First-principles data

r2SCAN+rVV10 predicts that K2CeCuCl8 (P-1) has an E(VB) − E(VB−1) in the spin channel of the valence-band maximum of 0.08 eV.
r²SCAN gives the magnesium ruthenium gallium phosphide Mg₂Ru₅GaP₂ (P4/mbm) a bare intraband plasma frequency ħω_p of 3.88 eV, a minimum unscreened plasma energy over polarizations of 3.15 eV, a lowest bulk plasmon energy of 21.08 eV, an α_s (opaque sample) of 49 %, a daylight transmittance of a 10 nm film of 30 % and a width of the hyperbolic region of 0.00 eV.
r²SCAN predicts that MgCo2In5 (P42/m) has a Co-3d N(E_F) per eV per Co atom of 0.19, an In-5s N(E_F) per eV per In atom of 0.017 and an In-5p N(E_F) per eV per In atom of 0.088.
r²SCAN predicts that intermetallic ScPt₂Zn₂Ga₂ (R3̄m) has a G-modulus of 30.8 GPa, a Young modulus of 85.9 GPa, a transverse contraction ratio of 0.39, a density of 10.3 g/cm³, a bulk modulus of 134 GPa and a universal anisotropy index A^U of 2.8.
r²SCAN predicts that the copper tantalum fluoride Cu₂TaF₈ (P3̄m1) has a total magnetic moment per atom of 0.09 μ_B/atom.
r²SCAN predicts that Zr2TiRu3 (P4/mmm) has a bulk modulus B_0 of 202 GPa.
r²SCAN predicts that Ti2VNi (P4/mmm) has a G-modulus of 44.0 GPa, a Young modulus of 120 GPa, a transverse contraction ratio of 0.36, a density of 5.93 g/cm³, a bulk modulus of 141 GPa and a universal anisotropy index A^U of 0.69.
r²SCAN gives intermetallic SrLaPd₁₀ (Pmmm) a Sr-4d N(E_F) per eV per Sr atom of 0.17, a La-5d N(E_F) per eV per La atom of 0.21, a La-4f N(E_F) per eV per La atom of 0.030 and a Pd-4d N(E_F) per eV per Pd atom of 0.96.